Simulation summary

We ran RPBE on diffusion of the Ru self-interstitial along the Σ7 (321)[-111] symmetric tilt grain boundary in CsCl-type RuAl (remark: not checked against measurements) and found that its E_segr vs the same defect in bulk RuAl (<0 = bound) is -3.24 eV.